Computed values

| crystal | symmetry | system | functional | remark | result | observed |
|---|---|---|---|---|---|---|
| Mo₂AlCsO₈ | No. 164 | - | PBEsol | without LO-TO splitting | maximum zone-center phonon frequency (no LO-TO splitting) 998 cm⁻¹ | - |
| Y₃Sb₂Se | No. 164 | - | PET-OMat-S (machine-learned potential) | - | ΔE_f -1.38 eV/atom | - |
| 211 MAX phase AlV₂C | - | -3% uniaxial strain parallel to [11-20] | optB88-vdW | without LO-TO splitting | maximum zone-center phonon frequency (no LO-TO splitting) 711 cm⁻¹ | - |
| PdCuIn4 | I422 | - | LDA | doubtful | electronic density of states near the Fermi level (within about 0.2 eV) 0.406 states/eV per atom | - |
| TaAlB | Cmcm | on the lattice of MoAlB | optPBE-vdW | - | electronic density of states near the Fermi level (within about 0.2 eV) 0.349 states/eV per atom | - |
| Ir₃Cr | No. 221 | - | PBEsol+DMFT | - | largest local d moment surviving at long times in the paramagnet 1.074 Bohr magnetons; largest instantaneous d-electron local moment 2.302 Bohr magnetons; mass enhancement factor 1.767 | - |
| AlGaInSb₃ | No. 44 | - | PBEsol | - | mean atomic volume 30.7 Å³/atom | - |
| InCoSc₂ | No. 123 | - | v2-sregTM | - | calculated band gap E_g 0.00 eV | - |
| CuInTe2 | I-42d | - | HSE06 | doubtful: it includes the strain energy of another functional's geometry | ΔE_f -0.43 eV/atom | formation enthalpy -107.1 kJ/mol, or -0.2775 eV/atom |
| Sc2InAlN4 | R3m | +1.5% biaxial strain in the (0001) plane | r2SCAN | - | strain perpendicular to the (0001) plane -0.625 % | - |
| In₃SbS₃ | No. 8 | - | M06-SX | - | calculated band gap E_g 0.73 eV | - |
| K2Ca2BiAs | P4mm | - | optB88-vdW | - | effective mass of electrons 0.19 m_0 | - |
| W₂TaGe₆ | No. 21 | - | PBEsol | - | electronic density of states near the Fermi level (within about 0.2 eV) 0.350 states/eV per atom; Voigt–Reuss–Hill shear modulus 116.3 GPa; Hill-averaged Young's modulus 287.4 GPa; Hill-averaged Poisson ratio 0.236; longitudinal acoustic velocity (polycrystalline average) 5.307 km/s; v_t (polycrystal) 3.121 km/s | - |
| Ti₂ZrScP₂ | No. 107 | - | r2SCAN | without LO-TO splitting | maximum zone-center phonon frequency (no LO-TO splitting) 364 cm⁻¹ | - |
| ilmenite-type TiZnO₃ | - | +1.5% uniaxial strain parallel to [0001] | PBEsol | - | lowest Γ-point phonon frequency excluding acoustic modes (imaginary reported as negative) 131.0 cm⁻¹; direction-averaged optical dielectric constant 5.874; long-wavelength index of refraction (isotropic average) 2.424; Δn (n_e − n_o) -0.220 | - |
| Cu₂PS₄ | No. 121 | - | SevenNet-l3i5 (machine-learned potential) | - | ΔE_f -0.26 eV/atom | - |